| formula | space group | theory | theoretical band gap [eV] |
|---|---|---|---|
| Ga2AlSb3 | Imm2 | HSE06@PBE | 1.13 |
| vanadium(V) oxyfluoride | No. 30 | HSE06 | 3.50 |